Computed values

1. α-aluminium oxide in R-3c, defect pair of a carbon dopant on an aluminum site and a fluorine dopant on an oxygen site (C_{Al}–F_{O}), charge +1, spin 1/2, about C1 symmetry, nucleus: Al with 6 O at 1.76 to 2.17 Å, 3.14 Å from the atom with the most spin: DD-PBE0 on HSE06 geometries quadrupole coupling eQVzz/h of ²⁷Al 7.57 MHz, net spin on the atom (in its Voronoi cell) 0.006 electrons
2. HfZrO4 (hafnium zirconate) in Pc, lanthanum dopant on a zirconium site (La_{Zr}), net spin 2 μB at charge +1 and 1 μB at charge 0: DD-r²SCAN (remark: the same atoms are lower as another defect; such values missed their lab check) effective phonon energy (charge +1, along the +1/0 configuration coordinate) 30 meV, relaxation energy (charge 0, from the geometry of charge +1) 1.39 eV, Huang Rhys factor (charge 0, from the geometry of charge +1) 37, effective phonon energy (charge 0, along the +1/0 configuration coordinate) 32 meV, emission width at 0 K (electron capture at charge +1) 0.58 eV
3. gas-phase dissociation Nb(O)H(OiPr)2 → Nb(O)H(OiPr) + OiPr: ωB97M-V//ωB97X-D3(BJ) (remark: not checked against measurements) bond dissociation energy at 0 K 4.92 eV
4. TiCl4⁻ + H2O⁺ ion-pair channel of gas-phase TiCl4(OH2) under electron impact: CCSD(T)//ωB97X-D3(BJ) (remark: not checked against measurements; some of this molecule's thresholds have a large triples correction) thermochemical threshold energy at 0 K 10.12 eV
5. GaP (gallium monophosphide) in F-43m, S substituting for P at the Ga core of the Lomer edge dislocation, Burgers vector 1/2⟨110⟩, line along ⟨110⟩, glide plane (001), core structure: 5/7 ring, one defect per 15.4 Å of line: dielectric-dependent r²SCAN hybrid on r²SCAN geometries (remark: the same calculation in r2SCAN missed its lab check in Si; includes the potential of a charged line, which depends on the cell; the crystal between the cell's cores is strongly sheared) binding energy to the dislocation (positive if they attract, charge +1) 1.01 eV
6. the first transition state in the aqueous oxidation of the Ge-Si bond of GeH2(OH)-SiH3 (a cluster model of SiGe) by H2O2 with HCl, 3 further explicit waters, etchant at 1 mol/L, its parts already together, multistep oxidation; at this point: Si-O forms and H transfer: ωB97M-V/SMD//B3LYP-D4 Ge-Si Wiberg bond order (bond to the leaving group) 0.73, intrinsic atomic orbital charge on the central Ge 0.47 e, intrinsic atomic orbital charge on the leaving Si 0.67 e
7. Si/Ti-terminated Ti5Si3(0001) with one Ti atom 3.8 Å below the surface replaced by As: r²SCAN+rVV10 on rescaled rev-vdW-DF2 geometries (remark: the same calculation in rev-vdW-DF2 missed its lab check on pure metals; the slab may have a lower magnetic state) substitution energy (As taken from gaseous AsH3 minus 3/2 H2, Ti returned to solid Ti) 1.96 eV
8. gas-phase protolysis Mo(N(CH3)2)4 + (CH3)3CNH2 → Mo((CH3)3CNH)(N(CH3)2)3 + HN(CH3)2: PW6B95-D3(BJ)//ωB97X-D3(BJ) (remark: the same calculation in ωB97M-V missed its lab check on transition metals' reaction enthalpies) reaction enthalpy at 298 K 0.9 kJ/mol
9. substitutional F on the O site in amorphous In-Zn-O (In:Zn = 1:1), charge +1, as a fluoride ion, with F bonded to Zn at 1.97 Å, Zn at 2.00 Å, In at 2.28 Å: r²SCAN (remark: a learned potential made the glass) highest harmonic wavenumber of the defect's atoms, with the host held 399 cm-1, Bader charge of that F -0.78 e
10. amorphous Ga-Zn-O with Ga:Zn = 5:1, O atom (bonded to 1 Ga and 2 Zn; to 2 Ga and 1 Zn without the defect; 3.75 Å from the defect) at an O vacancy (charge +2; the missing O was bonded to 2 Ga and 1 Zn; nearest metals Ga at 2.1 Å, Ga at 2.5 Å, Zn at 2.6 Å, Ga at 2.9 Å and Ga at 3.3 Å): HSE06 on r²SCAN geometries (remark: such values missed their lab check; a learned potential made the glass; includes a lasting rearrangement of the glass; the sign means little, as η is near 1) quadrupole coupling C_Q of ¹⁷O 4.67 MHz
11. a-InGaZnO (In:Ga:Zn = 2:3:1), O atom (neighbours Ga at 1.90 Å (which has 4 O), Zn at 2.03 Å (4 O), In at 2.08 Å (4 O), In at 2.41 Å (5 O); 2.58 Å from the defect) at an O vacancy (charge +2; the missing O was bonded to 4 In; nearest metals In at 2.0 Å, In at 2.3 Å, In at 2.3 Å, In at 2.4 Å and Ga at 3.8 Å), 1 eV broadening, energy scale calibrated to ZnO's measured peak: r²SCAN with a full core hole (remark: not checked against measurements; a learned potential made the glass; includes a lasting rearrangement of the glass) peak cross-section of the O K-edge absorption (1st of 2 peaks) 1.03 Mb, peak cross-section of the O K-edge absorption (2nd of 2 peaks) 1.05 Mb
12. AlSb (aluminium antimonide), sodium dopant on an aluminum site (Na_{Al}), charge -2: PBEsol (remark: rough, as an atom is too loosely held to be harmonic) on-site force constant of Na (softest direction) 3.7 eV/Å², on-site force constant of Na (intermediate direction) 3.9 eV/Å², on-site force constant of Na (stiffest direction) 4.0 eV/Å²
13. bare bixbyite In2O3(111), C atom (bonded to O and 2 C, and to O of the surface) of intact adsorbed hexafluoroacetylacetone (enol), coverage 0.56 per nm²: r²SCAN on r²SCAN+rVV10 geometries Bader charge of C (ground state) 1.04 e, Bader charge of C (with the core hole, counting its charge) -0.06 e, adsorbate's gain of Bader electrons with the core hole (which overstates the charge transfer) 0.67
14. Mo(PhEt)2 adsorbed on Mo(321) precovered with 7.8 O per nm², 1.67 nm² cell, PhEt: ethylbenzene: r²SCAN+rVV10//rev-vdW-DF2 (remark: the same calculation in rev-vdW-DF2 missed its lab check on clean surfaces; a pose with a barely broken bond is lower; an adsorbate's ring lies on the surface, and has nearly left its metal; an adsorbed state may be short-lived) adsorption energy (negative if bound) -3.06 eV
15. perovskite-phase SrHfO3 with 2 sodium substituted for strontium and 1 oxygen vacancy for every 8 formula units, lowest arrangement found, stress-free, space group Pm: r²SCAN+rVV10 (remark: not checked against measurements) effective coordination number of Na 5.3, largest displacement of Na from its ideal site 0.35 Å, mean bond length of Hf 2.063 Å, shortest bond of Hf 1.932 Å, effective coordination number of Hf 5.7, largest displacement of Hf from its ideal site 0.22 Å
16. amorphous Y2Si2O7, one Ar atom, at one cell's bottleneck, in a ring of 4 Y, 2 Si and 6 O atoms, centred 1.83 Å from the nearest atom of the undisturbed glass, closest contact Ar to O 2.56 Å, at the transition state: r²SCAN+rVV10 (remark: a learned potential made the glass; bonds of the glass change; one of the path's saddles is unconfirmed, so the barrier may be too low) harmonic wavenumber of the guest with the glass held still (highest mode) 290 cm-1, harmonic wavenumber of the guest with the glass held still (2nd highest mode) 210 cm-1
17. Ni(111) with an adatom, reaction NiCl2* + N2H4(g) → NiCl2(N2H4)* at the added Ni atom (originally bonded to 3 Ni), 1.30 nm² cell: rev-vdW-DF2//r²SCAN+rVV10 (remark: not checked against measurements; a state may be metastable) reaction energy of the ligand's uptake -1.08 eV
18. InGaZnO4 (indium gallium zinc oxide) in P2/m, defect pair of a tungsten dopant on an indium site and a gallium-site vacancy (W_{In}–V_{Ga}), Ga and Zn ordered in rows, charge -1, spin 1/2, on the In site with 6 O at a mean 2.19 Å, about C1 symmetry, nucleus: O with 1 W at 2.00 Å, 1 Ga at 2.09 Å and 2 In at 2.27 to 2.31 Å, 2.0 Å from the atom with the most spin: HSE06 (remark: sensitive to the k-mesh) isotropic ¹⁷O hyperfine coupling a -0.06 MHz, axial ¹⁷O hyperfine coupling b (A∥ = a + 2b) -5.83 MHz, net spin on the atom (in its Voronoi cell) 0.045 electrons, net p spin on the atom (in its PAW sphere) 0.011 electrons
19. amorphous In-Ga-O with In:Ga = 3:1, O atom (neighbours Ga at 1.91 Å (which has 4 O), Ga at 2.07 Å (5 O), In at 2.23 Å (5 O), In at 2.24 Å (7 O)), defect-free, quenched sample 5, 1 eV broadening, energy scale calibrated to ZnO's measured peak: LAK with a full core hole on r²SCAN geometries (remark: such values missed their lab check; a learned potential made the glass) onset of the O K-edge absorption (where the cross-section reaches 0.25 Mb) 532.26 eV, centroid of the O K-edge absorption (over 528 to 548 eV) 538.51 eV, peak energy of the O K-edge absorption (1st of 3 peaks) 533.9 eV, peak energy of the O K-edge absorption (2nd of 3 peaks) 536.8 eV, peak energy of the O K-edge absorption (3rd of 3 peaks) 540.6 eV
20. anatase TiO2 co-doped with 1 Mg and 1 W on Ti sites per 16 formula units, lowest arrangement found, stress-free, space group Pmm2: r²SCAN+rVV10 (remark: not checked against measurements) effective coordination number of Mg 5.9, largest displacement of Mg from its ideal site 0.01 Å, mean bond length of W 1.905 Å, shortest bond of W 1.858 Å, effective coordination number of W 5.9, largest displacement of W from its ideal site 0.04 Å
21. dehydrated a-SiO2 surface carrying free OH groups (1.4 per nm²) alongside strained, exposed Si atoms, N atom (bonded to 2 C and Ta; one of 3 alike) of intact adsorbed Ta(NMe2)5, coverage 0.69 per nm²: r²SCAN on r²SCAN+rVV10 geometries (remark: one small patch, and a learned potential made the glass; the surface is metastable, as it has a lower form; at best metastable, as a reacted form is lower) Bader charge of N (ground state) -1.25 e, Bader charge of N (with the core hole, counting its charge) -1.19 e, adsorbate's gain of Bader electrons with the core hole (which overstates the charge transfer) 0.11, range of the initial-state N 1s shifts over the like atoms (highest less lowest) 0.20 eV
22. interstitial Ni in amorphous Ga2O3, charge +2, Fermi level at mid-gap, mean over cells' lowest sites: HSE06 on r²SCAN geometries (remark: not checked against measurements; a learned potential made the glass) solution energy (against a free Ni atom) -5.67 eV
23. Cu(110) surface, no adsorbates or surface termination groups, reaction CoCp(CO)2 → Co(C5H5)(CO)* + CO* (dissociative adsorption), 1.08 nm² cell: RPBE//r²SCAN+rVV10 (remark: not checked against measurements) reaction energy (from the separated reactants to the product) 0.16 eV, reaction energy (from the separated reactants to the product, at the best site found) -0.08 eV
24. Al3As4In in P-43m, phosphorus dopant on an indium site (P_{In}), an ordered alloy: HSE06 transition level above valence band (+2/+1) 0.87 eV, transition level below conduction band (+2/+1) 1.28 eV, transition level above valence band (+1/0) 1.24 eV, transition level below conduction band (+1/0) 0.91 eV, transition level above valence band (0/-1) 1.81 eV, transition level below conduction band (0/-1) 0.34 eV
25. aqueous Mo-O scission with HF as the etching species (MoO2(OH)-OMoO2OH cluster for MoO3), 1 further explicit water, etchant at 1 mol/L, a path on which the metal first binds the new group: LC-ωPBE-D3(BJ)/SMD//B3LYP-D4 (remark: this method missed its lab check; includes the metal's uptake of water; the metal may hold too few waters; forms with a further bridge, which can be much lower, were left out) Gibbs energy of the reactant complex relative to the separated reactants (25 °C) 20.4 kJ/mol, Gibbs energy of the first transition state relative to the separated reactants (Mo-F forms and H transfer, 25 °C) 29.2 kJ/mol, Gibbs energy of the intermediate relative to the separated reactants (with the bond whole and a new group other than water on the metal, 25 °C) -17.6 kJ/mol, Gibbs energy of the product complex relative to the separated reactants (25 °C) 25.0 kJ/mol
26. gas-phase protolysis TaHCp2Cl2 + HCl → TaCp2Cl3 + H2: ωB97X-D3(BJ) Ta-Cl distance (new bond in the first product) 2.53 Å, Ta-Cl Mayer bond order (new bond in the first product) 0.90, Hirshfeld charge on the Ta in the first product 0.52 e, H-H distance (new bond in the second product) 0.76 Å, H-H Mayer bond order (new bond in the second product) 1.00
27. RhSi in Pnma, Ca migration by the vacancy mechanism, on Si's site, paired with a vacancy of Si, axes b < a < c: optB86b-vdW on r²SCAN geometries (remark: not checked against measurements; the host rearranges differently round the pair and the lone vacancy) solute-vacancy binding energy (positive if they attract) 1.20 eV
28. amorphous In-Ga-O with In:Ga = 1:2, O atom (bonded to 1 In and 2 Ga; 3.23 Å from the defect) at interstitial H (charge -1; as H on metal; nearest metals Ga at 1.7 Å, In at 1.9 Å, In at 2.4 Å, Ga at 2.9 Å and Ga at 3.4 Å): HSE06 on r²SCAN geometries (remark: such values missed their lab check; a learned potential made the glass; usually not the lowest form at this charge) quadrupole coupling C_Q of ¹⁷O 5.55 MHz
29. elementary step Ta(CH3)3Cl2* → Ta(CH3)2Cl2* + CH3* over the Si termination of TaSi2(10-12) in the presence of preadsorbed chlorine (7.9 atoms/nm²), 1.53 nm² cell: r²SCAN+rVV10//rev-vdW-DF2 (remark: the same calculation in rev-vdW-DF2 missed its lab check on clean surfaces' barriers; the surface itself rearranges; the layer rearranges into a lower form than its reference; counts from the reactant's rearranged layer; the top may be too high, as its layer is in a higher form than the reactant's; may include a further rebuilding of the surface; DFT didn't follow the whole path) activation barrier from the adsorbed reactant 1.03 eV
30. wurtzite polymorph of Al0.67Sc0.33N with As substituting for 8.33 of every 100 anions, stress-free, one quasi-random Al32Sc16N44As4 cell, single domain: r²SCAN+rVV10 (remark: not checked against measurements) piezoelectric constant e33 1.70 C/m², piezoelectric constant e31 -0.55 C/m², piezoelectric constant e15 -0.24 C/m², piezoelectric constant e31,f of a clamped film -1.30 C/m²
31. the reaction Mo(C6H6)2* → Mo(cyclo[CCHCHCHCHCH])(C6H6)* + H* on Si-terminated Mo5Si3(110): rev-vdW-DF2 (remark: this method missed its lab check) activation barrier from the adsorbed reactant 0.72 eV, energy of the transition state relative to the gas-phase reactant -0.35 eV
32. nitrogen loss from adsorbed HfNBr3 (HfNBr3* → HfBr3* + N*) on the Hf/N-terminated HfN(100) slab: harmonic transition-state theory on r²SCAN+rVV10//rev-vdW-DF2 (remark: the same calculation in rev-vdW-DF2 missed its lab check on barriers; no saddle, and the path may rise further) log10 of the forward rate constant in s⁻¹ (200 °C) -20.2, log10 of the forward rate constant in s⁻¹ (300 °C) -14.5, log10 of the forward rate constant in s⁻¹ (400 °C) -10.5, log10 of the backward rate constant in s⁻¹ (300 °C, per site at unit coverages) 9.9